DFT results

formula  symmetry  functional  result
BaGe2O2N2  Pbcn  r2SCAN  me* along c 0.46 mₑ; b-axis electron effective mass 0.46 mₑ; electron mass parallel to the a-axis 6.1 mₑ
(NH4)2ReF6  P-3m1, No. 164  r²SCAN+rVV10  me* (∥ ab) 22 mₑ
PHF2  P212121, No. 19  r²SCAN+rVV10  electron mass parallel to the a-axis 0.38 mₑ; b-axis electron effective mass 1.3 mₑ; me* along c 6.1 mₑ
Tl2CeBiSe4  P2/m  r²SCAN+rVV10  b-axis electron effective mass 0.15 mₑ; effective mass of electrons in the [101] direction 0.19 mₑ; me* at 5° from [10−1] 1.1 mₑ
C11H13NO  P21  r²SCAN+rVV10  b-axis electron effective mass 4.5 mₑ; electron effective mass me* at 12° from a 9.1 mₑ; effective electron mass at 12° to the ab-plane normal 41 mₑ
MoO(SO4)  P-1, No. 2  r²SCAN+U  effective mass of electrons in the [011] direction 0.39 mₑ
CsSrDyBr6  P-31c  r²SCAN+rVV10  me* (∥ ab) 6.5 mₑ; me* along c 13 mₑ
CrV16O41  Pmm2  r²SCAN+U+rVV10  b-axis electron effective mass 2.8 mₑ; me* along c 8.9 mₑ
CsPO3  Pnma, No. 62  r2SCAN  me* along c 0.43 mₑ; electron mass parallel to the a-axis 0.49 mₑ; b-axis electron effective mass 0.53 mₑ
Al2GeSe  I-42d, No. 122  r2SCAN  me* (∥ ab) 0.45 mₑ; me* along c 0.36 mₑ
Rb2Pm2NpS6  C2/m, No. 12  r²SCAN+rVV10  electron mass parallel to the a-axis 3.1 mₑ; b-axis electron effective mass 4.3 mₑ
Sr3Ga4O9  P-1, No. 2  r2SCAN  me* at 22° from the (010) plane normal 0.37 mₑ; electron effective mass me* at 26° from a 0.40 mₑ; effective electron mass at 34° to the ab-plane normal 0.40 mₑ
SrGeN2  C2/c, No. 15  r2SCAN  effective electron mass at 4° to the ab-plane normal 0.89 mₑ; me* perpendicular to that axis 0.43 mₑ
FrTaSiS5  P-1, No. 2  r²SCAN+rVV10  electron effective mass me* at 5° from a 0.23 mₑ; electron effective mass at 22° from the b axis 1.1 mₑ
ZnAu2F8  C2/m, No. 12  r²SCAN+rVV10  b-axis electron effective mass 0.63 mₑ; electron mass parallel to the a-axis 1.3 mₑ; effective electron mass along c* 48 mₑ
Ho(SO4)F  Pnma  r2SCAN  me* along c 0.95 mₑ; electron mass parallel to the a-axis 1.3 mₑ; b-axis electron effective mass 2.6 mₑ